Simulation summary

crystal & space group & case & functional & remark & highest Γ-point phonon frequency [cm^-1] \\
\hline
C40 tantalum disilicide & - & at 10 GPa & SevenNet-0 (machine-learned potential) & without LO-TO splitting & 397 \\
Cs2AuScH6 (cesium gold scandium hydride) & #8 & - & PET-OMat-S (machine-learned potential) & without LO-TO splitting & 1913 \\
HgNa2SiTe4 & #121 & - & DFT-HSE06 & without LO-TO splitting & 375 \\
LaPtSb (lanthanum platinum antimonide) & #216 & - & DFT (LDA) & without LO-TO splitting & 158 \\
YScAlN3 (yttrium scandium aluminum nitride) & #156 & +2% uniaxial strain along [0001] & DFT-PBEsol & without LO-TO splitting & 651 \\
ScAl5N6 (scandium aluminum nitride) & #115 & - & DFT-PBEsol & without LO-TO splitting & 828 \\
Al3As6Ga4P & #160 & -3% uniaxial strain along [0001] & DFT-HSE06 & without LO-TO splitting & 421 \\
CaGeO6Se & #149 & - & DFT (LDA) & without LO-TO splitting & 729 \\
LuIrF6 & R-3 & - & BLYP & without LO-TO splitting & 590 \\
C6Si5W & #156 & - & PET-OMAD-S (machine-learned potential) & without LO-TO splitting & 879 \\
Ba2AgAuAs2 & P-6m2 & - & DFT-HSE06 & without LO-TO splitting & 164 \\
RbZnP & P4/nmm & - & DFT-PBEsol & without LO-TO splitting & 274 \\
Ta3NbTe8 (tantalum niobium telluride) & #166 & - & HSE06+D3(BJ) & without LO-TO splitting & 265 \\
IrRhZnSi & F-43m & - & PET-MAD-S 1.6 (machine-learned potential) & without LO-TO splitting & 262 \\
KAgSe & P4/nmm & +3.6% shear strain between [001] and [110] & DFT-HSE06 & without LO-TO splitting & 143 \\
Ag2H2OS & #31 & - & DFT-PBEsol & without LO-TO splitting & 3562 \\
Cs3Au2Cl (cesium gold chloride) & #71 & - & DFT (LDA) & without LO-TO splitting & 139 \\
La-In compound La7In & #225 & +3% uniaxial strain along [110] & DFT-PBEsol & without LO-TO splitting & 100 \\
hexagonal Mn3Sn & P63/mmc & - & DFT-PBEsol & without LO-TO splitting & 289 \\
Se5Sn3Te & #146 & - & r²SCAN+D3(BJ) & without LO-TO splitting & 241 \\
HfThBr8 (hafnium thorium bromide) & #119 & on the lattice of HfThCl8 & PET-MAD-S 1.6 (machine-learned potential) & without LO-TO splitting & 285 \\
InGaB2As4 & Amm2 & on the lattice of InGaB2P4 & PET-MAD-S 1.6 (machine-learned potential) & without LO-TO splitting & 675 \\
Ba-Pt-Al compound BaPtAl6 & #123 & - & DFT-PBEsol & without LO-TO splitting & 381 \\
MgCdO2 (magnesium cadmium oxide) & #166 & +1.6% biaxial strain in the (0001) plane & DFT-r2SCAN & without LO-TO splitting & 503 \\
BiAlO3 & R-3 & - & DFT-PBEsol & without LO-TO splitting & 712 \\
Ag2ScInS4 (silver scandium indium sulfide) & #82 & +2.4% shear strain between [001] and [100] & DFT-PBEsol & without LO-TO splitting & 348 \\
Hf-Mn-Rh compound Hf2MnRh & #123 & - & DFT-HSE06 & without LO-TO splitting & 255 \\
strontium orthosilicate (Sr2SiO4) & #11 & - & MACE-MPA-0 (machine-learned potential) & without LO-TO splitting & 873 \\
Y2Ag2Te (yttrium silver telluride) & #187 & - & DFT-HSE06 & without LO-TO splitting & 208 \\
ScAuPtZn & F-43m & - & DFT (LDA) & without LO-TO splitting & 245 \\
PtS2SnTe2 & #10 & - & r²SCAN+D3(BJ) & without LO-TO splitting & 315 \\
Cu2HgSnSe3Te & Cm & -1.5% biaxial strain in the (010) plane, other dimensions held & DFT-PBEsol & without LO-TO splitting & 228 \\